HSE06 predicts that the Vac<sub>Sn</sub>–Vac<sub>O</sub> center in rutile SnO<sub>2</sub> (P4<sub>2</sub>/mnm) (charge -1, spin 1/2, about C1 symmetry, nucleus: Sn with 6 O at 2.02 to 2.08 Å, 3.93 Å from the atom with the most spin) (remark: the isotropic part lacks core polarization) has an isotropic ¹¹⁹Sn hyperfine coupling a of 19.6 MHz and an axial ¹¹⁹Sn hyperfine coupling b (A∥ = a + 2b) of -0.37 MHz.